When CdI2-type stannic selenide is calculated with optB88-vdW, the bulk modulus K is 32 GPa. We ran PET-OMat-S (machine-learned potential) on MgAg2 in Fd-3m and found that its bulk modulus K is 65 GPa.